{"compound": "Hg2Zn3S5", "space_group": "R3m", "method": "mBEEF", "hole mass (harmonic mean over directions) [m_e]": 0.420}
{"compound": "niobium oxide diiodide", "space_group": "C2/m", "method": "DFT (LDA)", "remark": "doubtful", "hole mass (harmonic mean over directions) [m_e]": 1.566}
{"compound": "carbon dioxide", "space_group": "Pa-3", "system": "4 GPa", "method": "r²SCAN-L", "remark": "doubtful", "hole mass (harmonic mean over directions) [m_e]": 3.708}
{"compound": "CaCdPH", "space_group": "P6_3mc", "method": "DFT (PBEsol)", "hole mass (harmonic mean over directions) [m_e]": 0.557}
{"compound": "wolframite-type indium niobate", "system": "under uniaxial strain of +0.8% in the [100] direction", "method": "DFT (PBEsol)", "hole mass (harmonic mean over directions) [m_e]": 1.925, "energy relative to the unstrained cell [meV/atom]": 0.288, "uniaxial stress, positive in tension [GPa]": 1.091}
{"compound": "C10H8N6", "space_group": "P2_1", "system": "0.5 GPa", "method": "rVV10", "remark": "doubtful", "hole mass (harmonic mean over directions) [m_e]": 6.805}
{"compound": "ordered In0.75Ga0.125Al0.125N", "space_group": "P3m1", "method": "DFT (PBEsol)", "hole mass (harmonic mean over directions) [m_e]": 0.145}
{"compound": "neon", "space_group": "Im-3m", "system": "(001) biaxial strain, ε = +2%", "method": "DFT (LDA)", "remark": "doubtful", "hole mass (harmonic mean over directions) [m_e]": 4.483}
{"compound": "Mg3Cd2HgTe6", "space_group": "Cm", "system": "+3% axial strain along [100] at fixed cross-section", "method": "DFT (PBEsol)", "hole mass (harmonic mean over directions) [m_e]": 0.261, "energy relative to the unstrained cell [meV/atom]": 5.164, "uniaxial stress, positive in tension [GPa]": 1.672}
{"compound": "barium orthogermanate", "space_group": "P2_1/c", "system": "at the lattice parameters of Sr2GeO4", "method": "DFT (PBEsol)", "hole mass (harmonic mean over directions) [m_e]": 1.845}
{"compound": "B5P2AsSb2", "space_group": "P1", "system": "P1 ordering, 56% unlike pairs", "method": "TASK", "hole mass (harmonic mean over directions) [m_e]": 0.225}
{"compound": "Ge3Bi2Te6", "space_group": "R-3m", "system": "+3.6% shear strain between [1-100] and [0001]", "method": "rev-vdW-DF2", "hole mass (harmonic mean over directions) [m_e]": 0.100, "energy relative to the unstrained cell [meV/atom]": 3.017, "shear stress [GPa]": 0.663}
{"compound": "calcium hexafluoroplumbate", "space_group": "R-3", "method": "DFT (PBEsol)", "remark": "doubtful", "hole mass (harmonic mean over directions) [m_e]": 8.411}
{"compound": "MgAl2O4 spinel", "space_group": "Fd-3m", "method": "TASK", "hole mass (harmonic mean over directions) [m_e]": 2.766}
{"compound": "O1-NiO2", "space_group": "P-3m1", "method": "MGGAC", "remark": "doubtful", "hole mass (harmonic mean over directions) [m_e]": 2.167}
{"compound": "Ca3Ga3Si2SbO14", "space_group": "P321", "system": "+3% biaxial strain in (0001), no Poisson relaxation", "method": "DFT (PBEsol)", "remark": "doubtful", "hole mass (harmonic mean over directions) [m_e]": 3.663}
{"compound": "scheelite-type KTcO4", "space_group": "I41/a", "system": "+1.6% biaxial strain in the (001) plane, other dimensions held", "method": "rSCAN", "remark": "doubtful", "hole mass (harmonic mean over directions) [m_e]": 5.460}
{"compound": "C20H8S2", "space_group": "P2_1/c", "method": "rVV10", "remark": "doubtful", "hole mass (harmonic mean over directions) [m_e]": 2.903}
{"compound": "rubidium dibromoiodide", "space_group": "R-3m", "system": "at the lattice parameters of KIBr2", "method": "DFT (PBEsol)", "hole mass (harmonic mean over directions) [m_e]": 1.603}
{"compound": "Be4Mg2SeTe5", "space_group": "Cm", "system": "at 2 GPa", "method": "DFT (r2SCAN)", "remark": "doubtful", "hole mass (harmonic mean over directions) [m_e]": 0.394}
{"compound": "C7H5As", "space_group": "Pc", "method": "r²SCAN+D3(BJ)", "remark": "doubtful", "hole mass (harmonic mean over directions) [m_e]": 1.702}
{"compound": "CsRb2AsO4", "space_group": "I-42m", "method": "revTPSS", "remark": "doubtful", "hole mass (harmonic mean over directions) [m_e]": 4.415}
{"compound": "GaSeS", "space_group": "P-1", "method": "rVV10", "remark": "doubtful", "hole mass (harmonic mean over directions) [m_e]": 1.234}
{"compound": "ordered Ba0.75Ca0.25Te0.5Se0.5", "space_group": "Imm2", "method": "AM05", "hole mass (harmonic mean over directions) [m_e]": 0.391}